Computed values

Ti2Ag (space group I4/mmm), Ta substituting for Ag, 1 in 9 by r2SCAN+SOC => density of states within about 0.4 eV of the Fermi level 0.751 states/eV per atom
ordered Hf₀.₅Ti₀.₅N (space group R-3m), neutral V_Hf defect, supercell of 28 atoms by HSE06 => density of states within about 0.4 eV of the Fermi level 0.212 states/eV per atom